Relaxed structures from a DFT study of an ordered alloy with Si on 1 of 8 As sites in GaAs (F-43m); neutral Ga8As7Si cell of symmetry F-43m, in shear on (111) along [11-2]

They can include metastable forms, forms that only their symmetry keeps from distorting, and reference structures, such as a clean host or a free molecule. Many lattices were held, and may come from another functional.

The crystal with its guest (Ga8As7Si), relaxed in RPBE with its shear strain held at 38.5% and its other strains free:
{"group": "Cm", "cell": {"a": 13.141, "b": 8.612, "c": 9.065, "beta": 133.02}, "sites": [["As", "2a", 0.249, 0, 0.8619], ["As", "2a", 0.2494, 0.5, 0.3691], ["As", "2a", 0.2495, 0.5, 0.8592], ["As", "4b", 0.0036, 0.247, 0.8722], ["As", "4b", 0.4956, 0.2472, 0.3634], ["Ga", "2a", 0.0008, 0.5, 0.003], ["Ga", "2a", 0.0101, 0, 0.0264], ["Ga", "2a", 0.4911, 0, 0.507], ["Ga", "2a", 0.4994, 0.5, 0.5012], ["Ga", "4b", 0.2503, 0.2513, 0.0042], ["Ga", "4b", 0.2513, 0.2501, 0.5059], ["Si", "2a", 0.249, 0, 0.3807]]}

The crystal with its guest (Ga8As7Si), relaxed in RPBE with its shear strain held at 35% and its other strains free:
{"group": "Cm", "cell": {"a": 13.25, "b": 8.591, "c": 9.29, "beta": 134.33}, "sites": [["As", "2a", 0.2497, 0, 0.8658], ["As", "2a", 0.2498, 0.5, 0.3711], ["As", "2a", 0.2499, 0.5, 0.8627], ["As", "4b", 0.0027, 0.2475, 0.8725], ["As", "4b", 0.4971, 0.2476, 0.3666], ["Ga", "2a", 0.0003, 0.5, 0.0022], ["Ga", "2a", 0.0088, 0, 0.0225], ["Ga", "2a", 0.4916, 0, 0.5048], ["Ga", "2a", 0.4997, 0.5, 0.5014], ["Ga", "4b", 0.25, 0.2513, 0.0038], ["Ga", "4b", 0.2504, 0.2486, 0.5025], ["Si", "2a", 0.2498, 0, 0.3788]]}
